{"compound": "pristine Cu(110)", "system": "reaction C4H9S* → C4H9* + S* at a full inhibitor layer of butanethiol (bound by BuSH → C4H9S* + ½ H2; 5.6 per nm²), supercell area of 1.08 nm²", "method": "transition-state theory on r2SCAN+rVV10", "remark": "this method missed its lab check on layers' densities and losses; a surface atom is also pulled from its site; other bonds change too; the product can fall back, so it assumes a further step that takes 1 s; the products may lie far above their lowest places; with estimated vibrations", "log10 of the site-normalized net reaction rate in s⁻¹ at 150 °C, with competing channels neglected": -2.0, "log10 of the site-normalized net reaction rate in s⁻¹ at 250 °C, with competing channels neglected": -1.6, "log10 of the site-normalized net reaction rate in s⁻¹ at 350 °C, with competing channels neglected": -1.4, "log10 of the site-normalized net reaction rate in s⁻¹ at 450 °C, with competing channels neglected": -1.2}
{"compound": "pristine W(110)", "system": "reaction Al(iBu)3 → C12H26Al* + H* (by C-H scission; Al(iBu)3 = triisobutylaluminium) at a full inhibitor layer of (dimethylamino)trimethylsilane (bound by SiMe3(NMe2) → SiC5H14N* + ½ H2; 2.0 per nm²), supercell area of 1.48 nm²", "method": "r2SCAN+rVV10", "remark": "the inhibitors move aside, over an unknown barrier", "atoms-in-molecules (AIM) charge of the reacting C atom at the transition state [e]": -0.22, "atoms-in-molecules (AIM) charge of the reacting H atom at the transition state [e]": -0.18}